compound  symmetry  case  method  remark  result
a free-standing (101) film of 3 cation layers cut from monoclinic (P21/c) Hf0.5Zr0.5O2  -  Hf and Zr in alternate planes, bare  r2SCAN+rVV10  not checked against measurements; the film left that phase as it relaxed, and what it became depends on the search  excess normal force per unit width per face along the 5.21 Å cell edge (positive in tension) 1.82 N/m; excess stress per surface transverse to the 5.21 Å cell edge (positive values tensile) 1.76 N/m; unsigned excess shear stress τ per film face along the cell's 5.21 Å side 4.39 N/m
(101) face of alpha-cristobalite SiO$_{2}$ carrying 4.9 hydroxyls per square nanometre as single silanols  -  N atom (in C2H7GaN; bonded to 2 H and Ga; accepting an H bond from O) of the adsorbed product of the step O-GaEt2* + NH3 → O-GaEt(NH2)* + C2H6 (earlier: GaEt3 binds at O-H and loses Et as C2H6), adsorbate coverage of 0.61 per nm²  r2SCAN+rVV10  the product may have lower forms  shortest N–H bond length 1.01 Å; max. N-H bond distance 1.02 Å; internuclear distance of the nitrogen-gallium bond 1.90 Å; H-bond distance as acceptor, measured to the H on the donor O 1.62 Å; height h above the top non-H atom of the adsorbate-free slab 1.1 Å
gaseous W(CH3O)3Br2  -  -  ωB97M-V//ωB97X-D3(BJ)  -  ground-state spin multiplicity 2
β-Si3N4  P63/m  interstitial Ir, charge +3  r²SCAN  -  q$_{Bader}$(N) averaged over 6 atoms 2.3 Å from the defect center -2.10 e; q$_{Bader}$(Si) averaged over 6 atoms 2.8 Å from the defect center 3.06 e; q$_{Bader}$(N) averaged over 3 atoms 3.3 Å from the defect center -2.31 e